Relaxed structures from a DFT study of Cl on N's site at the coherent twin boundary through the cations on (111) in HfN (Fm-3m)

They can include metastable forms and reference structures, such as a clean host or a free molecule. Learned potentials proposed many of the starting structures, and made any amorphous part.

A guest at one site (ClHf126N125), relaxed in r2SCAN:
252
Lattice="9.6 0 0 -4.8 8.3139 0 0 0 36.7369" pbc="T T T"
Hf 4.8 0.917 1.25
Hf 3.194 3.698 1.25
Hf 6.406 3.698 1.25
Hf 0 3.696 1.256
Hf -1.6 6.466 1.256
Hf 1.6 6.466 1.256
Hf 1.775 1.025 1.406
Hf 7.825 1.025 1.406
Hf 4.8 6.264 1.406
N 0 1.838 2.542
N -3.208 7.395 2.542
N 3.208 7.395 2.542
N 3.255 1.879 2.634
N 6.345 1.879 2.634
N -1.601 4.618 2.567
N 1.601 4.618 2.567
N 4.8 4.555 2.634
N 0 7.392 2.567
Hf 0 0 3.864
Hf -1.578 2.778 3.886
Hf 1.578 2.778 3.886
Hf 4.8 2.771 3.871
Hf 0 5.543 3.857
Hf -3.183 5.559 3.886
Hf 3.183 5.559 3.886
Hf -1.605 8.291 3.886
Hf 1.605 8.291 3.886
N 1.61 0.929 5.212
N 4.8 0.929 5.222
N 7.99 0.929 5.212
N 0 3.711 5.22
N 3.204 3.693 5.222
N 6.396 3.693 5.222
N -1.586 6.458 5.22
N 1.586 6.458 5.22
N 4.8 6.455 5.212
Hf 0 1.841 6.493
Hf 3.194 1.844 6.521
Hf 6.406 1.844 6.521
Hf -1.597 4.621 6.501
Hf 1.597 4.621 6.501
Hf 4.8 4.626 6.521
Hf -3.206 7.393 6.493
Hf 0 7.387 6.501
Hf 3.206 7.393 6.493
N 0 0 7.761
N -1.596 2.772 7.757
N 1.596 2.772 7.757
N 4.8 2.771 7.758
N -3.197 5.546 7.757
N 0 5.543 7.76
N 3.197 5.546 7.757
N -1.602 8.31 7.757
N 1.602 8.31 7.757
Hf 1.599 0.923 9.144
Hf 4.8 0.923 9.146
Hf 8.001 0.923 9.144
Hf 0 3.696 9.144
Hf 3.2 3.695 9.146
Hf 6.4 3.695 9.146
Hf -1.599 6.466 9.144
Hf 1.599 6.466 9.144
Hf 4.8 6.467 9.144
N 0 0 10.532
N 3.199 0.001 10.531
N 6.401 0.001 10.531
N -1.6 2.77 10.531
N 1.6 2.77 10.531
N 4.8 2.771 10.534
N -3.201 5.543 10.531
N 0 5.543 10.532
N 3.201 5.543 10.531
Hf 0 1.847 11.792
Hf 3.199 1.847 11.791
Hf 6.401 1.847 11.791
Hf -1.6 4.619 11.789
Hf 1.6 4.619 11.789
Hf 4.8 4.619 11.791
Hf -3.2 7.39 11.792
Hf 0 7.39 11.789
Hf 3.2 7.39 11.792
N 1.6 0.924 13.078
N 4.8 0.924 13.079
N 8 0.924 13.078
N 0 3.697 13.078
N 3.201 3.695 13.079
N 6.399 3.695 13.079
N -1.599 6.466 13.078
N 1.599 6.466 13.078
N 4.8 6.466 13.078
Hf 0 0 14.405
Hf 3.199 -0.001 14.404
Hf 6.401 -0.001 14.404
Hf -1.599 2.771 14.404
Hf 1.599 2.771 14.404
Hf 4.8 2.771 14.404
Hf -3.2 5.544 14.404
Hf 0 5.543 14.405
Hf 3.2 5.544 14.404
N 0 1.848 15.707
N 3.201 1.848 15.707
N 6.399 1.848 15.707
N -1.6 4.619 15.706
N 1.6 4.619 15.706
N 4.8 4.617 15.707
N -3.2 7.39 15.707
N 0 7.39 15.706
N 3.2 7.39 15.707
Hf 1.6 0.924 16.999
Hf 4.8 0.923 17.001
Hf 8 0.924 16.999
Hf 0 3.695 17.001
Hf 3.199 3.696 17.001
Hf 6.401 3.696 17.001
Hf -1.6 6.466 17.001
Hf 1.6 6.466 17.001
Hf 4.8 6.466 16.999
N 0 0 18.305
N 3.199 0 18.305
N 6.401 0 18.305
N -1.6 2.771 18.305
N 1.6 2.771 18.305
N 4.8 2.771 18.304
N -3.2 5.543 18.305
N 0 5.543 18.307
N 3.2 5.543 18.305
Hf 0 1.847 19.611
Hf 3.2 1.847 19.61
Hf 6.4 1.847 19.61
Hf -1.601 4.618 19.61
Hf 1.601 4.618 19.61
Hf 4.8 4.619 19.61
Hf -3.2 7.39 19.611
Hf 0 7.391 19.61
Hf 3.2 7.39 19.611
N 1.6 0.924 20.904
N 4.8 0.924 20.905
N 8 0.924 20.904
N 0 3.697 20.904
N 3.2 3.695 20.905
N 6.4 3.695 20.905
N -1.599 6.466 20.904
N 1.599 6.466 20.904
N 4.8 6.466 20.904
Hf 0 0 22.206
Hf 3.199 0.001 22.207
Hf 6.401 0.001 22.207
Hf -1.6 2.77 22.207
Hf 1.6 2.77 22.207
Hf 4.8 2.771 22.206
Hf -3.201 5.543 22.207
Hf 0 5.543 22.207
Hf 3.201 5.543 22.207
N 0 1.848 23.532
N 3.201 1.848 23.533
N 6.399 1.848 23.533
N -1.599 4.619 23.532
N 1.599 4.619 23.532
N 4.8 4.617 23.533
N -3.2 7.39 23.532
N 0 7.389 23.532
N 3.2 7.39 23.532
Hf 1.6 0.924 24.819
Hf 4.8 0.923 24.821
Hf 8 0.924 24.819
Hf 0 3.694 24.82
Hf 3.2 3.695 24.821
Hf 6.4 3.695 24.821
Hf -1.601 6.467 24.82
Hf 1.601 6.467 24.82
Hf 4.8 6.467 24.819
N 0 0 26.079
N 3.199 -0.001 26.079
N 6.401 -0.001 26.079
N -1.599 2.771 26.079
N 1.599 2.771 26.079
N 4.8 2.771 26.079
N -3.2 5.544 26.079
N 0 5.543 26.077
N 3.2 5.544 26.079
Hf 0 1.847 27.467
Hf 3.201 1.848 27.467
Hf 6.399 1.848 27.467
Hf -1.6 4.619 27.465
Hf 1.6 4.619 27.465
Hf 4.8 4.618 27.467
Hf -3.201 7.39 27.467
Hf 0 7.391 27.465
Hf 3.201 7.39 27.467
N 0 0 28.85
N 3.198 0.004 28.854
N 6.402 0.004 28.854
N 1.603 2.768 28.854
N 4.8 2.771 28.851
N 7.997 2.768 28.854
N 0 5.543 28.853
N 3.204 5.542 28.854
N 6.396 5.542 28.854
Hf 1.595 0.921 30.118
Hf 4.8 0.927 30.11
Hf 8.006 0.921 30.118
Hf 0 3.688 30.09
Hf 3.203 3.693 30.11
Hf 6.397 3.693 30.11
Hf -1.606 6.47 30.09
Hf 1.606 6.47 30.09
Hf 4.8 6.473 30.118
N 0 1.859 31.399
N 3.214 1.856 31.39
N 6.386 1.856 31.39
N -1.596 4.621 31.389
N 1.596 4.621 31.389
N 4.8 4.603 31.39
N -3.19 7.384 31.399
N 0 7.385 31.389
N 3.19 7.384 31.399
Hf 0 0 32.746
Hf 3.195 0.023 32.725
Hf 6.405 0.023 32.725
Hf 1.617 2.755 32.725
Hf 7.983 2.755 32.725
Hf 0 5.543 32.74
Hf 3.222 5.536 32.725
Hf 6.378 5.536 32.725
Hf 4.8 2.771 32.754
N 4.8 0.922 34.044
N 3.199 3.696 34.044
N 6.401 3.696 34.044
N 0 3.759 33.977
N -1.545 6.434 33.977
N 1.545 6.434 33.977
N 1.592 0.919 34.069
N 8.008 0.919 34.069
N 4.8 6.476 34.069
Hf 0 2.05 35.205
Hf -3.025 7.289 35.205
Hf 3.025 7.289 35.205
Hf 3.2 1.848 35.355
Hf 6.4 1.848 35.355
Hf -1.606 4.615 35.361
Hf 1.606 4.615 35.361
Hf 4.8 4.618 35.355
Hf 0 7.397 35.361
Cl 0 0 36.674
N 3.172 0 36.674
N 6.428 0 36.674
N -1.586 2.747 36.674
N 1.586 2.747 36.674
N 4.8 2.771 36.675
N 0 5.543 36.673
N -3.214 5.567 36.674
N 3.214 5.567 36.674
